When an added F atom (bonded to 2 Ga at 1.92 to 1.94 Å with an angle of 141°; 2.2 Å into the GaN from the interface at the Ga face (0001) of GaN) at an N vacancy with added F (charge 0; 2.2 Å into the GaN from the interface at the Ga face (0001) of GaN) in a stack of Al<sub>0.25</sub>Ga<sub>0.75</sub>N coherently grown on (0001)-oriented GaN is calculated with HSE06 (remark: one small model of the interface; the alloy is an ordered stand-in), the intrinsic-atomic-orbital (IAO) charge of F (ground state) is -0.45 e.